Calculated properties

r2SCAN run on monoclinic Pb2HgSeS2 (No. 15) (remark: without LO-TO splitting) finished: highest-frequency Γ mode without LO–TO splitting = 246 1/cm
PBEsol run on monoclinic In3Al2SbSe6 (No. 12) finished: E_form = -0.48 eV per atom
PBEsol run on Ba4Y3BiO10 (P1) finished: θD from elastic constants = 224.7 K
r2SCAN+D3(BJ) run on triclinic Nb2TiSnS8 (No. 2), +3% uniaxial strain along [001] finished: lowest zone-center optical phonon frequency (negative if imaginary) = -65.55 1/cm
PBEsol run on orthorhombic GaAl2As2Sb (No. 44), +3.6% biaxial strain in the (010) plane, other dimensions held finished: elastic strain energy = 28.67 meV atom⁻¹, average in-plane stress (tensile positive) = 4.826 GPa
PBEsol run on CuAgHgSnSe4 (I-4) finished: mean atomic volume = 25.7 Å^3/atom
r2SCAN run on HfNi4Au (F-43m) finished: density of states N(E) averaged over approximately EF ± 0.2 eV = 0.597 states/eV per atom, free-carrier plasma energy averaged over all directions = 3.645 eV, product of resistivity and electron mean free path, averaged over directions = 12.54 10⁻¹⁶ Ω m²
r2SCAN run on SrGeF6 (Fm-3m), +2.4% biaxial strain in the (111) plane, other dimensions held finished: elastic strain energy = 7.183 meV atom⁻¹, average in-plane stress (tensile positive) = 2.434 GPa
PBEsol run on quaternary Heusler VFeCoSi finished: lowest zone-center optical phonon frequency (negative if imaginary) = 233.9 1/cm
r2SCAN run on monoclinic Cs4H4TeS3 (No. 8) finished: arithmetic mean of the Voigt and Reuss shear moduli = 5.17 GPa, Young's modulus E in the Hill approximation = 13.63 GPa, Poisson's ratio (Hill) = 0.319, polycrystalline longitudinal elastic wave velocity vl = 2.351 km/s, S-wave velocity of the polycrystalline material = 1.212 km/s
MACE-MPA-0+D3(BJ) (machine-learned potential) run on CsKS (F-43m) finished: polycrystalline longitudinal elastic wave velocity vl = 3.003 km/s, S-wave velocity of the polycrystalline material = 1.393 km/s, θD from elastic constants = 137.5 K
PBEsol run on rhombohedral ordered Ba0.5Ca0.5S (No. 166) finished: C33 = 89.40 GPa, C44 = 40.27 GPa, Poisson's ratio (Hill) = 0.254, polycrystalline longitudinal elastic wave velocity vl = 5.013 km/s, S-wave velocity of the polycrystalline material = 2.878 km/s, θD from elastic constants = 317.8 K
rVV10 run on AsBi3P2 (Cm) finished: E_form = 0.11 eV per atom
SOGGA run on tetragonal ordered LiMg0.5Hg0.5Sb (No. 115) finished: arithmetic mean of the Voigt and Reuss shear moduli = 22.35 GPa, Young's modulus E in the Hill approximation = 57.01 GPa, C11 = 77.98 GPa, C12 = 19.91 GPa, C13 = 30.11 GPa
PBEsol run on La2PtNiZn4 (Amm2), on the lattice of La2PtAuZn4 finished: density of states N(E) averaged over approximately EF ± 0.2 eV = 0.575 states/eV per atom
LDA run on cubic NbPtCu4 (No. 216) finished: density of states N(E) averaged over approximately EF ± 0.2 eV = 0.586 states/eV per atom